{"formula": "(010) orthorhombic Ta3CN2 surface", "sg": "Ama2", "case": "13.5 Å film", "xc": "PBEsol", "N(E) within ~0.2 eV of EF [states/eV per atom]": 0.370}
{"formula": "beta-ZrNCl", "xc": "vdW-DF-cx", "harmonic mean of the directional hole effective masses [m0]": 0.987}
{"formula": "(11-20) rhombohedral ZnGeAs2 surface", "sg": "R3m", "case": "8.0 Å film", "xc": "PBE", "ionisation energy [eV]": 4.86}
{"formula": "monoclinic GaAl5PSb4As", "sg": "Pm", "xc": "PBE", "electron effective mass [m0]": 0.12}